Simulation summary

At the transition-state theory on ωB97M-V//r2SCAN+rVV10 level, the reaction O-H* + Ru(chd)(CO)3 → O-Ru(CO)3(chd·H)* (Ru(chd)(CO)3 = tricarbonyl(1,3-cyclohexadiene)ruthenium) at a full inhibitor layer of acetic acid (bound by AcOH + OH* → C2H3O2* + H2O; 0.7 per nm²) on methylated amorphous SiO2 (a model of SiOCH), with 2.8 Si-CH3 and 1.4 OH per nm² (1.45 nm² cell, gas at 10 Pa) (remark: not checked against measurements; a higher saddle may lie on the way; an unconfirmed saddle; one patch of a glass that a learned potential made; the slab may have a lower form; with estimated vibrations) shows a log10(k/s⁻¹) from the adsorbed state at 250 °C of -14.8. At the transition-state theory on HSE06-D3(BJ)//r2SCAN+rVV10 level, the reaction HfCl4 → HfCl3* + Cl* at a full inhibitor layer of trimethoxy(phenyl)silane (bound by SiPh(OMe)3 + H* → SiC8H11O2* + CH4O; 2.5 per nm²) on a-HfO2 with an OH site density of 6.7 sites/nm² (in-plane cell area 1.19 nm², pressure of the gas 10 Pa) (remark: not checked against measurements; an unconfirmed saddle; one patch of a glass that a learned potential made; with estimated vibrations) shows a log10(k/s⁻¹) from the adsorbed state at 250 °C of -7.1. According to transition-state theory on rev-vdW-DF2//r2SCAN+rVV10, the reaction Hf(OtBu)4 → Hf(OtBu)3* + OtBu* (Hf(OtBu)4 = tetrakis(tert-butoxo)hafnium) on clean Ru(0001) surface (in-plane cell area 1.57 nm², pressure of the gas 10 Pa) (remark: this method missed its lab check on sticking probabilities; a lower path may exist; crowded by its periodic images; the saddle may be that of another motion) has a log10(k/s⁻¹) from the adsorbed state at 250 °C of 9.3. According to transition-state theory on ωB97M-V//r2SCAN+rVV10, the reaction Ru(dmbd)(CO)2* + H2 → Ru(dmbd)(CO)(H2)* + CO on β-Si3N4(0001) with 6.0 OH and 6.0 NH per nm², carrying the product of Ru(dmbd)(CO)3 → Ru(dmbd)(CO)2* + CO (in-plane cell area 1.50 nm², pressure of the gas 10 Pa) (remark: not checked against measurements; the adsorbed and transition states count from slightly different forms of the surface; the reference surface relaxed to a lower form; the slab has a lower form) has a log10(k/s⁻¹) from the adsorbed state at 250 °C of -2.9. According to transition-state theory on rev-vdW-DF2//r2SCAN+rVV10, the reaction Hf(OiPr)4 → C12H27HfO4* + H* (by C-H scission; Hf(OiPr)4 = tetraisopropoxohafnium) at a full inhibitor layer of aniline (bound by aniline → C6H6N* + ½ H2; 2.0 per nm²) on clean W(110) surface (in-plane cell area 1.48 nm², pressure of the gas 10 Pa) (remark: not checked against measurements; with estimated vibrations) has a log10(k/s⁻¹) from the adsorbed state at 250 °C of -0.4. At the transition-state theory on HSE06-D3(BJ)//r2SCAN+rVV10 level, the reaction O-H* + MoCl5 → O-MoCl4* + HCl at a full inhibitor layer of ethanol (bound by EtOH + OH* → C2H5O* + H2O; 5.4 per nm²), less one molecule per cell, on a-Al2O3 with an OH site density of 7.2 sites/nm² (in-plane cell area 1.11 nm², pressure of the gas 10 Pa) (remark: not checked against measurements; from a constrained structure, not a true saddle; one patch of a glass that a learned potential made; the slab has a lower form; with estimated vibrations) shows a log10(k/s⁻¹) from the adsorbed state at 400 °C of -0.5.